Computed values

r2SCAN+rVV10 run on unsupported 3-cation-layer HfO2 (210) slab cleaved from the antipolar Pbca phase, orientation given in the axes of a 10.0 × 5.2 × 5.0 Å cell, both faces clean (remark: not checked against measurements; it may have no barrier to the lower form; only metastable; the k-mesh can miss a band edge) finished: electron affinity (E_vac − bulk E_C), higher-E_vac face = 1.46 eV
one-shot HSE06 on r2SCAN+rVV10 orbitals and geometries run on a free-standing (110) film of 8 cation layers cut from monoclinic (P21/c) Hf0.5Zr0.5O2, Hf and Zr in alternate planes, with 3 HCl taken up on each face per 38 Å² cell (remark: not checked against measurements; sensitive to the arrangement of H; the k-mesh can miss a band edge) finished: electron affinity (E_vac − bulk E_C), higher-E_vac face = 4.12 eV, bulk-based EA of the surface with the lower E_vac = 3.98 eV
r2SCAN+rVV10 run on unsupported 5-cation-layer ZrO2 (111) slab cleaved from the centrosymmetric orthorhombic Pbcn phase, orientation given for a 5.0 × 5.6 × 5.2 Å bulk cell, each surface carrying 1 adsorbed HF per 48 Å² (remark: not checked against measurements; the Pbcn crystal isn't quite a minimum; it may have no barrier to the lower form; sensitive to the arrangement of H; only metastable; the k-mesh can miss a band edge) finished: electron affinity (E_vac − bulk E_C), higher-E_vac face = 2.78 eV, bulk-based EA of the surface with the lower E_vac = 2.22 eV